Calculated properties

r²SCAN+rVV10 run on Ba₆Pt₂Br₃Cl (C2/m) finished: nearest neighbours (Ba–Pt) = 2.98 Å, nearest neighbours (Ba–Cl) = 3.26 Å, nearest neighbours (Ba–Br) = 3.37 Å
r²SCAN+rVV10 run on Au2O(SeO3)2 (Pba2) finished: shear modulus = 17.5 GPa, Young's modulus = 46.2 GPa, Poisson ratio = 0.32, density = 7.03 g/cm³, hydrostatic bulk modulus = 36.6 GPa, universal anisotropy index = 4.6
r²SCAN+rVV10 run on ScCmCl₆ (C2) finished: electron mass within layers = 16 m_e, electron density of states mass = 11 m_e, effective density of conduction states at 300 K = 9.7e+20 per cm³, distance to the next conduction band of its spin = 0.00 eV, distance to the conduction bottom of the other spin = 0.07 eV, hole mass = 2.6 m_e
r2SCAN run on TaVSn (Cmcm) finished: mean Bader charge (Ta) = 0.15 e, mean Bader charge (V) = 0.58 e, mean Bader charge (Sn) = -0.73 e
HSE06 run on Rb₂TiBr₂Cl₄ (I4/mmm) finished: theoretical band gap = 2.95 eV
HSE06 run on Li2Ti2CoIrGe2 (P-4m2) finished: theoretical band gap = 1.62 eV
HSE06 run on Ca₃Th₂HfP₆ (C2/m) finished: theoretical least direct gap = 1.11 eV, theoretical band gap with spin-orbit coupling = 0.42 eV, theoretical least direct gap with spin-orbit coupling = 1.01 eV
r2SCAN run on Mg3TiNi2 (Fd-3m) finished: quadrupole coupling size (Ti) = 27.4 MHz, highest NQR line (Ti) = 5.88 MHz, field gradient Vzz (Ni) = -3.30 ×10²¹ V/m², field gradient's asymmetry (Ni) = 0.00, quadrupole coupling size (Ni) = 12.9 MHz, highest NQR line (Ni) = 6.46 MHz
r²SCAN+rVV10 run on AuTe₂I (Pmma) finished: interband ε2 (3 eV) = 8.8, interband ε2 (5 eV) = 6.3
r²SCAN+rVV10 run on rock-salt SrS (Fm-3m) finished: electrons per atom (filled shells, S 3p) = 5.5, band centre from the valence band top (filled shells, S 3p) = -1.09 eV
r2SCAN run on Heusler ScPd2In (Fm-3m) finished: states at the Fermi level per eV per atom of its element (Sc 3d) = 0.66, states at the Fermi level per eV per atom of its element (Pd 4d) = 0.23, states at the Fermi level per eV per atom of its element (In 5s) = 0.051, states at the Fermi level per eV per atom of its element (In 5p) = 0.54
r2SCAN run on RbK₂AlF₆ (P2₁/c) finished: energy above hull = 32 meV/atom, cohesive energy = 4.54 eV/atom, density = 3.09 g/cm³
r2SCAN run on LiGa(SO₄)₂ (C2/m) finished: theoretical band gap = 5.20 eV
r2SCAN run on ZrTiRh₆ (P6₃/mmc) finished: mean Bader basin volume (Zr) = 11.4 Å³, mean Bader basin volume (Ti) = 9.2 Å³, mean Bader basin volume (Rh) = 16.0 Å³
r2SCAN run on SrPt3Ge2 (P6/mmm) finished: nearest neighbours (Pt–Ge) = 2.56 Å, nearest neighbours (Sr–Ge) = 3.33 Å
r2SCAN run on Sc₄AlGeN₂ (P6̄m2) finished: mean interband ε2 from 800 to 2500 nm = 27
r2SCAN run on Ca₃Pt₃Ga (Cmcm) finished: mean Bader charge (Ca) = 1.38 e, mean Bader charge (Pt) = -1.46 e, mean Bader charge (Ga) = 0.24 e
r²SCAN+rVV10 run on Rb₂TcBrCl₅ (I4mm) finished: electron mass (in the ab plane) = 1.8 m_e
r²SCAN+rVV10 run on HgIrCl₆ (C2) finished: formation energy = -0.74 eV/atom
r²SCAN+rVV10 run on Ge₂BrCl₃ (C2/m) finished: electron density of states mass = 0.67 m_e, effective density of conduction states at 300 K = 1.4e+19 per cm³, distance to the next conduction band = 0.39 eV, hole mass = 2.2 m_e, hole density of states mass = 2.9 m_e, effective density of valence states at 300 K = 1.3e+20 per cm³
r2SCAN run on La₂Au₄Ga₃Si (P4̄m2) finished: states at the Fermi level per eV per atom of its element (La 5d) = 0.81, states at the Fermi level per eV per atom of its element (La 4f) = 0.11, states at the Fermi level per eV per atom of its element (Au 5d) = 0.11, states at the Fermi level per eV per atom of its element (Ga 4s) = 0.056, states at the Fermi level per eV per atom of its element (Ga 4p) = 0.46, states at the Fermi level per eV per atom of its element (Si 3p) = 0.27
r2SCAN run on Gd₃Tl₅ (Cmcm) finished: states at the Fermi level per eV per atom of its element (Gd 5d) = 0.75, states at the Fermi level per eV per atom of its element (Gd 4f) = 0.055, states at the Fermi level per eV per atom of its element (Tl 6s) = 0.035, states at the Fermi level per eV per atom of its element (Tl 6p) = 0.30
r²SCAN+rVV10 run on C₁₁H₉BrN₂O₂ (P1̄) finished: electrons per atom (filled shells, N 2p) = 3.6, band centre from the valence band top (filled shells, N 2p) = -4.70 eV, electrons per atom (filled shells, Br 4p) = 5.1, band centre from the valence band top (filled shells, Br 4p) = -2.55 eV
r2SCAN run on MgAg₂Zn₄ (Cm) finished: resistivity times mean free path along worst axis = 16.2 ×10⁻¹⁶ Ω m²